DFT results

Formula	Symmetry	Case	Method	Remark	Result
H/Si(001)-(2×1)	-	band of the rock of SiH2 bonded to two Si (the higher in wavenumber of 2 such; one mode per cell) at the reacting site before the step H* + H* → H2(g) (with one atom from each of two neighbouring top atoms that aren't dimerised (SiH-H and SiH-H); each site atom also has an outer H), 2.4 nm² supercell	PBEsol	not checked against measurements; less sure, as it couples to atoms that were held	IR intensity per cell with the field normal to the surface 0.1 km/mol
acid hydrolysis of the Si–O bond in the low-k organosilicate cluster model Si(CH3)(OH)2-OSiH3 by aqueous H3O⁺	-	3 additional explicit water molecules, 1 M etchant, associative mechanism	ωB97M-V/C-PCM//B3LYP-D4	this method missed its lab check; the change with temperature is unreliable; probably too high, as the hydronium must stay beside the bond	decadic logarithm of the Eyring–Polanyi rate per bond in s⁻¹ at 80 °C with etchant at 1 mol dm⁻³ -1.6; decadic logarithm of the Eyring–Polanyi rate per bond in s⁻¹ at 160 °C with etchant at 1 mol dm⁻³ -0.7
the gas-phase reaction Nb(N(CH3)2)5 → Nb(CH3NCH2)(N(CH3)2)3 + HN(CH3)2	-	-	PBE0-D3(BJ)	the same calculation in ωB97M-V missed its lab check on main-group barriers	ΔH‡ at 298 K for one step 116.6 kJ/mol; activation entropy at 298 K and 1 bar (one step) 7 J/(mol K)
180° domain wall on (010) in polar orthorhombic (Pca21) ZrO2	-	with the tetragonal pattern reversed and the polar layers shifted by half a cell, strained across the polar axis by +3% along a and 0% along b	r²SCAN+rVV10	-	mean bond length d_av of Zr away from the domain wall 2.177 Å; avg. Zr bond length, DW region 2.181 Å; ⟨d(Zr)⟩, saddle point of wall motion 2.164 Å
amorphous InGaZnO4 with a low mass density of 5.53 g cm⁻³	-	Zn atom (bonded to 4 O; 3.65 Å from the defect) at interstitial H (charge -1; as a hydroxyl; nearest metals Zn at 2.4 Å, Zn at 2.6 Å, In at 2.8 Å, Zn at 3.2 Å and In at 3.3 Å)	r2SCAN	not checked against measurements; a learned potential made the glass; metals trap two of the electrons, and in HSE06 such forms are almost never as stable as charge +1; without the cell's charged background, about 0.2 eV higher per unit of positive charge; with the core hole its sign may differ	Zn 1s binding energy shift without final-state effects, relative to the Zn average in the defect-free film 0.17 eV; initial-state ΔBE(Zn 1s) vs. the same atom without the defect -0.01 eV
HfO2 (hafnium(IV) oxide)	Pca21	Si in an interstitial position (Si(i)), in the energetically most favorable arrangement on its migration route	HSE06	a rival form or path lies close; not checked against measurements	relaxation volume for q = +4, E_F at the VBM 19.1 Å³; relaxation volume in charge state +4 with the Fermi level at the conduction band minimum 24.8 Å³
Bi at the Σ9 (221)[1-10] symmetric tilt grain boundary in fcc Al	-	most stable site, one solute atom per 0.96 nm²	r2SCAN	-	shortest Bi-Al distance from the solute 2.80 Å; atoms-in-molecules (AIM) charge of the Bi solute atom -0.82 e; atomic volume of the Bi solute (Voronoi) 20.6 Å³
bare Rh(111)	-	F atom (bonded to W; one of 3 alike) of intact adsorbed WF6, coverage 1.01 per nm²	PBEsol ΔSCF on r²SCAN+rVV10 geometries	not checked against measurements	chemical shift of the fluorine 1s binding energy relative to fluorine bonded to tungsten in WF6 vapour, corrected by adding the work function of the adsorbate-free surface -4.36 eV